DFT results

K6Cu2IBr3 in C2 by PBEsol → volume 37.1 Å³/atom
YCu3P in I4mm by PBEsol → volume 14.8 Å³/atom
tetragonal Ti$_2$Ta$_5$Mo in I4/mmm by PBEsol → volume 16.9 Å³/atom
orthorhombic TiFe$_2$Co$_2$Au in Imm2 by r2SCAN (remark: doubtful) → volume 13.1 Å³/atom